Calculations on 1T-HfTe2 (P-3m1) with rVV10 yield an average DOS within approximately ±0.4 eV of the Fermi level of 0.284 states/eV per atom, a G_H of 19.51 GPa, an E_VRH of 47.85 GPa, an elastic constant C11 of 72.86 GPa, an elastic constant C12 of 15.36 GPa and an elastic constant C13 of 13.62 GPa.
Calculations on Ti2Zn3Rh3 (No. 166) (1 + 1 superlattice) with DFT-r2SCAN yield a V/N of 14 Å³/atom.
With DFT-HSE06, we obtain for AgAuAl2 (No. 2) (2 + 2 superlattice) a ΔH_f of -0.2 eV per atom.
With BEEF-vdW, we obtain for MoWCr10 (No. 47) (1 + 1 superlattice) (remark: doubtful: it includes the strain energy of another functional's geometry) a ΔH_f of 0.1 eV per atom.
Calculations on Pd4Au (No. 71) with EAM (force field) yield a bulk modulus B of 184 GPa.
With r2SCAN+rVV10, we obtain for an ultrathin sheet of NbS2H (two layers, parallel, S over S) an ionisation energy of 6.7 eV.
Calculations on Zr8TeSe2S (Cm) (1 + 1 superlattice) with HSE12s yield a theoretical E_gap of 0.0 eV.
With DFT-r2SCAN, we obtain for WV2Re2Al (No. 44) (1 + 1 superlattice) a theoretical density of 12.85 g cm⁻³, a mean nearest-neighbour distance of 2.617 Å, a cell parameter a of 4.905 Å, a lattice constant b of 5.117 Å, a c lattice constant of 7.058 Å and a Re–neighbour distance averaged over the 6 closest atoms of 2.520 Å.
With DFT-r2SCAN, we obtain for Hf3Sn (No. 223) an average DOS within approximately ±0.4 eV of the Fermi level of 1.052 states/eV per atom.
Calculations on CaSb2O4 (C2/m) with DFT-HSE06 yield a median optical transition energy of 7.376 eV.
With HISS, we obtain for HfTiNb4 (Amm2) (1 + 1 superlattice) a theoretical E_gap of 0.0 eV.
Calculations on Fe2Pt2NiAuCu2 (No. 115) (2 + 2 superlattice) with r2SCAN+rVV10 (remark: doubtful: it includes the strain energy of another functional's geometry) yield a ΔH_f of -0.2 eV per atom.
Calculations on alpha-MnSe with HISS (remark: not the ground state) yield a magnetic moment per atom of 2.5 μ_B/atom.
Calculations on Ni4In3Sn3 (No. 13) (2 + 2 superlattice) with BLYP yield a theoretical E_gap of 0.0 eV.
Calculations on La2NiPtCu4 (No. 6) (1 + 1 superlattice) with DFT-r2SCAN yield a theoretical density of 8.690 g cm⁻³, a mean nearest-neighbour distance of 2.556 Å, a cell parameter a of 5.442 Å, a lattice constant b of 4.215 Å, a c lattice constant of 6.898 Å and a conventional unit-cell parameter β of 108.4 degrees.
With DFT-HSE06, we obtain for CdHgSeS (No. 160) (1 + 1 superlattice) a ΔH_f of -0.3 eV per atom.
Calculations on NaCuMnTe2 (No. 156) with DFT-PBEsol yield a ΔH_f of -0.3 eV per atom.
Calculations on Bi2TaVO8 (P2/c) (2 + 2 superlattice) with SevenNet-0 (machine-learned potential) yield a bulk modulus B of 122 GPa.
Calculations on MgYAu2Zn2 (No. 164) with DFT-PBEsol yield an average DOS within approximately ±0.4 eV of the Fermi level of 0.463 states/eV per atom.
Calculations on a sheet of Mn2Ga2Se5 (two layers, parallel, Se over Ga) with DFT-HSE06 yield a largest single-site spin moment (m_max) of 4.596 μ_B.
Calculations on CaMgPN3 (No. 8) (2 + 2 superlattice) with RS-DDH (remark: doubtful: differences from other cells or methods may come from unequal k-meshes, smearings or other settings) yield a photon energy at which the absorption coefficient reaches 10 μm⁻¹ of 5.989 eV.
Calculations on MoRuSi (No. 62) with r2SCAN+SOC (remark: doubtful: it includes the strain energy of another functional's geometry) yield a ΔH_f of -0.4 eV per atom.
Calculations on Co2Cu (No. 139) with WC yield a magnetic moment per atom of 1.0 μ_B/atom.
Calculations on Pt2Co (I4/mmm) with SevenNet-l3i5 (machine-learned potential) yield a V/N of 14 Å³/atom.